First-principles data

- hydroxylated α-Al2O3(0001) (15.3 bridging OH/nm²), Ga atom (in CH3Ga; bonded to C, and to 3 O of the surface) of the adsorbed product of the step O-H* + O-GaMe2* → (O)2GaMe* + CH4 (earlier: GaMe3 binds at O-H and loses Me as CH4), coverage 0.73 per nm²: r²SCAN+rVV10 (remark: the product may have lower forms) Ga–C bond length 1.95 Å, min. Ga-O bond length (to surface) 1.80 Å, max. Ga-O bond length (adsorbate-substrate) 1.99 Å, perpendicular height above the outermost heavy atom of the adsorbate-free substrate 0.8 Å